Simulation summary

- TiTaWMo in #35, biaxially strained by -0.8% in the (010) plane: LDA density of states within about 0.2 eV of the Fermi level 1.016 states/eV per atom, energy relative to the unstrained cell 2.263 meV/atom, mean in-plane stress, positive in tension -2.622 GPa
- Sr<sub>2</sub>OTe in #166: LDA mean electron effective mass 0.39 m_e
- CsPbBrCl<sub>2</sub> perovskite in #123: PBEsol elastic Debye temperature 148.4 K
- cubic sodium tantalate: WC (remark: doubtful) hole mass (harmonic mean over directions) 1.612 m_e